DFT results

| compound | symmetry | method | reflectance trough wavelength [nm] | dip reflectance [%] |
|---|---|---|---|---|
| Sr$_3$In$_4$Bi$_4$ intermetallic | #71 | r2SCAN+rVV10 | 700 | 51 |
| Ca$_2$PdSn$_2$ intermetallic | #127 | r2SCAN | 510 | 49 |